* SrCa₂YPt (P4/mmm), neutral calcium on the yttrium site, 30-atom cell, from the pure elements: PET-MAD-S 1.6 (machine-learned potential) defect formation enthalpy ΔH_f -0.1 eV
* Sn₂Ge₃ (Cm), neutral vacancy on the tin sublattice (site 4 of 4), 30-atom cell, Sn-rich: DFT-r2SCAN defect formation enthalpy ΔH_f 2.9 eV
* In₅GaAs₃Sb₃ (Cm), neutral vacancy on the antimony sublattice (next to 4 In), 36-atom cell, from the pure elements: rev-vdW-DF2 (remark: doubtful) defect formation enthalpy ΔH_f 1.7 eV
* MgPt2Ni (P4/mmm), neutral Mg vacancy, 32-atom cell, from the pure elements: DFT-PBEsol defect formation enthalpy ΔH_f 3.1 eV
* AuAg₁₄Bi (Amm2), neutral interstitial oxygen, 32-atom cell, from the pure elements: SevenNet-l3i5 (machine-learned potential) defect formation enthalpy ΔH_f 0.0 eV
* Hf₆MoAl (C2/m), neutral hafnium on the aluminum site, 32-atom cell, from the pure elements: DFT-PBEsol defect formation enthalpy ΔH_f 2.2 eV
* Hf5AlSn2 (C2/c), neutral Sn vacancy, 32-atom cell, from the pure elements: WC (remark: doubtful: it includes the strain energy of another functional's geometry) defect formation enthalpy ΔH_f 3.7 eV
* Mo2SSeTe2 (Pm), neutral S-on-Mo antisite (next to 1 S, 1 Se and 4 Te), 36-atom cell, from the pure elements: r2SCAN+rVV10 defect formation enthalpy ΔH_f 4.4 eV
* VNbCSn (P-3m1), neutral H interstitial, 32-atom cell, from the pure elements: DFT (LDA) (remark: doubtful: it includes the strain energy of another functional's geometry) defect formation enthalpy ΔH_f 0.3 eV
* YIr₆Ge₃Si (P6̄m2), neutral vacancy on the germanium sublattice, 33-atom cell, from the pure elements: DFT-HSE06 (remark: doubtful: it includes the strain energy of another functional's geometry) defect formation enthalpy ΔH_f 4.0 eV
* PdSnSe4, neutral Se-on-Sn antisite in a sheet, 36-atom cell, from the pure elements: DFT-PBEsol defect formation enthalpy ΔH_f 1.5 eV
* In7GaSe6S2 (P1), neutral Se vacancy (site 3 of 6), 32-atom cell, from the pure elements: rVV10 defect formation enthalpy ΔH_f 2.0 eV
* Ba₂LaTaO₆ (R3̄), neutral lanthanum on the barium site, 30-atom cell, from the pure elements: DFT (LDA) (remark: doubtful: it includes the strain energy of another functional's geometry) defect formation enthalpy ΔH_f 0.7 eV
* Mg2CdZn2O5 (R-3m), neutral H interstitial, 40-atom cell, from the pure elements: DFT (LDA) (remark: doubtful: it includes the strain energy of another functional's geometry) defect formation enthalpy ΔH_f 1.3 eV
* Sc₃ZrO (Pm3̄m), neutral vacancy on the zirconium sublattice, 40-atom cell, from the pure elements: r2SCAN+SOC defect formation enthalpy ΔH_f 0.7 eV
* ScTi₂Ru₃ (P4/mmm), neutral vacancy on the ruthenium sublattice (next to 6 Ru and 8 Ti), 54-atom cell, from the pure elements: r2SCAN+SOC (remark: doubtful: it includes the strain energy of another functional's geometry) defect formation enthalpy ΔH_f 2.9 eV
* Nb₃Br₈, neutral vacancy on the bromine sublattice (site 3 of 4) in a sheet, 33-atom cell, Br-rich: rev-vdW-DF2 (remark: doubtful: it includes the strain energy of another functional's geometry) defect formation enthalpy ΔH_f 3.2 eV
* Rb2MgCl2Br2 (I4/mmm), neutral Br vacancy, 35-atom cell, from the pure elements: DFT-PBEsol defect formation enthalpy ΔH_f 4.1 eV
* TiWRh₃Co₃ (P4̄m2), neutral tungsten on the rhodium site (next to 4 Co, 4 Rh and 4 Ti), 32-atom cell, from the pure elements: DFT-r2SCAN defect formation enthalpy ΔH_f 1.8 eV
* Ba₂AuO₂Br (R3̄m), neutral vacancy on the bromine sublattice, 24-atom cell, from the pure elements: DFT-r2SCAN defect formation enthalpy ΔH_f 4.6 eV
* IrAgCu₂Al₄ (P3m1), neutral aluminum on the silver site, 32-atom cell, from the pure elements: DFT-r2SCAN defect formation enthalpy ΔH_f -0.1 eV
* CaAg₃Ga₂ (P6/mmm), neutral interstitial nitrogen, 36-atom cell, from the pure elements: r2SCAN+SOC (remark: doubtful: it includes the strain energy of another functional's geometry) defect formation enthalpy ΔH_f 0.2 eV
* Mg₂YPd₅ (I4/mmm), neutral vacancy on the palladium sublattice (next to 4 Mg, 6 Pd and 2 Y), 32-atom cell, from the pure elements: DFT-HSE06 (remark: doubtful: it includes the strain energy of another functional's geometry) defect formation enthalpy ΔH_f 1.9 eV
* BaSrCu2S2F2 (P4mm), neutral S vacancy (site 2 of 2), 32-atom cell, from the pure elements: SevenNet-l3i5 (machine-learned potential) defect formation enthalpy ΔH_f 3.2 eV